{"formula": "Nb₃Te₂", "sg": "I4/mmm, tetragonal", "xc": "r²SCAN", "volume per atom [Å3/atom]": 23}